First-principles data

Q: What does r2SCAN give for orthorhombic Cs3Ag [Cmcm, orthorhombic]?
A: The heat of formation is 0.03 eV per atom.

Q: What does r2SCAN give for cubic NaBa3Pd3Si20 [Pm-3n, cubic]?
A: The heat of formation is -0.27 eV per atom.

Task: estimate the PBEsol result for koechlinite (Bi2MoO6).
Answer: heat of formation -1.68 eV per atom

Task: estimate the r2SCAN result for monoclinic NaSrCa2Nb4O12 [Pm, monoclinic].
Answer: heat of formation -3.01 eV per atom

Q: What does r2SCAN+rVV10 give for Pb2PoTe [R-3m]?
A: The heat of formation is -0.41 eV per atom.

Task: estimate the r2SCAN result for trigonal CsPrMgCd2S5 [P3m1, trigonal].
Answer: heat of formation -1.47 eV per atom

Q: What does r2SCAN give for monoclinic Ba3C4N2 [P21/c, monoclinic]?
A: The heat of formation is -0.53 eV per atom.

Task: estimate the r2SCAN result for orthorhombic EuTa2O6 [Pnma, orthorhombic].
Answer: heat of formation -3.28 eV per atom

Q: What does r2SCAN give for rhombohedral CuZnSe2 [R3m, rhombohedral]?
A: The heat of formation is -0.49 eV per atom.

Q: What does r2SCAN give for Pb4MgSeS4 [I4/m]?
A: The heat of formation is -0.82 eV per atom.

Q: What does PBEsol give for orthorhombic Ra2Pt2Cu [Immm, orthorhombic]?
A: The heat of formation is -0.42 eV per atom.

Task: estimate the r2SCAN+rVV10 result for tetragonal tin monosulfide (SnS) [P41212, tetragonal].
Answer: heat of formation -0.48 eV per atom
As measured, SnS (Pnma) has a formation enthalpy of -0.5182 eV/atom (298 K).